Computed values

a-InGaZnO4 (cooling rate 3 K/ps), Ga atom (bonded to 4 O; 3.92 Å from the defect) at an O vacancy holding one H (charge +1; as H on metal; the missing O was bonded to 2 Ga and 1 Zn; nearest metals Ga at 1.7 Å, Zn at 1.8 Å, Ga at 2.1 Å, Zn at 3.6 Å and In at 3.6 Å) / r2SCAN (remark: not checked against measurements; a learned potential made the glass; includes a lasting rearrangement of the glass; without the cell's charged background, about 0.2 eV higher per unit of positive charge; with the core hole its sign may differ) / initial-state Ga 1s core-level binding energy shift relative to the Ga average in the defect-free film: 0.30 eV / initial-state Ga 1s core-level shift (CLS) from the same atom's binding energy in the pristine structure: -0.09 eV